r²SCAN+rVV10 predicts that H2O on the unhydroxylated, clean rutile GeO2(110) slab (adsorbed without dissociation, 0.93/nm²) has a shortest bond from adsorbate O to surface Ge of 2.01 Å, a shortest hydrogen bond (O-H···O, from the adsorbate's H to the acceptor) of 1.62 Å and a largest change in O-H bond length on adsorption of 0.068 Å.